Simulation summary

crystal & symmetry & case & method & Ti–O nearest-neighbour bond length for charge +3 [Å] & Ti–O nearest-neighbour bond length for charge +2 [Å] & Ti–O nearest-neighbour bond length for charge 0 [Å] & Ti–O nearest-neighbour bond length for charge -1 [Å] & Ti–O nearest-neighbour bond length for charge -2 [Å] \\
\hline
cubic Sc2O3 & Ia-3 & interstitial Ti & DFT-r2SCAN & 1.99 & 2.10 & 2.14 & 2.17 & 2.18 \\